With r2SCAN+rVV10, we obtain for La2O3 (space group Ia-3) (on the lattice of Y2O3) a calculated smallest direct gap of 3.858 eV. Experimentally, La2O3 (C-form, Ia-3) has an optical gap of 5.6 eV (film, onset of strong absorption, UV absorption edge).
With PBEsol, we obtain for ZrTi3O8 (space group C222) a calculated smallest direct gap of 2.174 eV.
With PBE0@PBE, we obtain for AlB3N4 (space group C2/m) (-0.5% biaxial strain parallel to (001)) (remark: doubtful: the cell may not be fully relaxed) a calculated smallest direct gap of 4.839 eV.
With r2SCAN+rVV10, we obtain for a two-dimensional crystal of MoW3S2Se6 (biaxial strain ε_∥ = -1%) a calculated smallest direct gap of 1.743 eV.